Simulation summary

PET-MAD-S 1.6 (machine-learned potential) predicts that the (001) facet of cerussite (PbCO₃) (4.3 Å film) has an E_surf of 0.3 J m-2.
PET-MAD-S 1.6 (machine-learned potential) predicts that the (112̄0) facet of Ag₃In (space group P6̄m2) (4.6 Å film) has an E_surf of 0.8 J m-2.
PET-OMAD-S (machine-learned potential) predicts that the (11-20) surface of Mg2Hg2S3Se (space group R3m) (10.5 Å film) has an E_surf of 0.4 J m-2.
DFT-PBEsol predicts that the (10-10) surface of wurtzite BeO (space group P63mc) (7.0 Å film) has an E_surf of 1.5 J m-2.
Stillinger-Weber (force field) gives the (100) facet of Cd₅S₄Se (space group Imm2) (8.3 Å film) an E_surf of 0.9 J m-2.
DFT-PBEsol predicts that the (112̄0) facet of NiCu (space group P6̄m2) (8.6 Å film) has an E_surf of 2.4 J m-2.
DFT-PBE gives the (110) surface of Pd (space group Fm-3m) (4.2 Å film) an E_surf of 1.6 J m-2. Measurements on Pd (fcc, Fm-3m) find a mean surface energy of 2.1 J/m².
DFT-PBE predicts that the (010) facet of MgSiP₂ (space group Pna2₁) (12.1 Å film) (remark: doubtful: it includes the strain energy of another functional's geometry) has an E_surf of 0.7 J m-2.
rev-vdW-DF2 gives the (101̄0) facet of 2H-ZnSe (13.8 Å film) (remark: doubtful: it includes the strain energy of another functional's geometry) an E_surf of 0.4 J m-2. Measurements on ZnSe (F-43m) find a surface energy of 0.6 J/m² ((110) face, fracture energy, fracture experiments).
PET-OMat-S (machine-learned potential) gives the (110) facet of NiPdSi (space group F4̄3m) (5.9 Å film) an E_surf of 1.3 J m-2.
WC predicts that the (110) facet of LiPd₂Sb (space group Fm3̄m) (11.3 Å film) has an E_surf of 1.0 J m-2.
DFT (LDA) gives the (010) surface of TiMo (space group Cmmm) (11.5 Å film) an E_surf of 2.5 J m-2.